{"compound": "amorphous In-Ga oxide (In:Ga = 1:1)", "system": "O atom (neighbours Ga at 1.88 Å (which has 4 O), Ga at 2.00 Å (6 O), In at 2.27 Å (6 O), In at 2.43 Å (6 O)), defect-free, quenched sample 6, 1 eV broadening, energy scale calibrated to ZnO's measured peak", "method": "r²SCAN with half a core hole", "remark": "such values missed their lab check; a learned potential made the glass", "onset of the O K-edge absorption (where the cross-section reaches 0.25 Mb) [eV]": 531.98, "centroid of the O K-edge absorption (over 528 to 548 eV) [eV]": 538.98, "peak energy of the O K-edge absorption (1st of 3 peaks) [eV]": 533.7, "peak energy of the O K-edge absorption (2nd of 3 peaks) [eV]": 535.7, "peak energy of the O K-edge absorption (3rd of 3 peaks) [eV]": 537.9}
{"compound": "amorphous InGaO_x (In/Ga = 2/1)", "system": "O atom (neighbours In at 2.08 Å (which has 5 O), In at 2.15 Å (5 O), In at 2.15 Å (5 O), In at 2.42 Å (6 O)), no defects, quench #1, broadening = 1 eV, energy calibrated to expt. ZnO peak", "method": "LAK with a full core hole on r²SCAN geometries", "remark": "such values missed their lab check; a learned potential made the glass", "onset of the O K-edge absorption (where the cross-section reaches 0.25 Mb) [eV]": 531.71, "centroid of the O K-edge absorption (over 528 to 548 eV) [eV]": 538.27, "peak energy of the O K-edge absorption (1st of 3 peaks) [eV]": 533.5, "peak energy of the O K-edge absorption (2nd of 3 peaks) [eV]": 538.6, "peak energy of the O K-edge absorption (3rd of 3 peaks) [eV]": 544.9}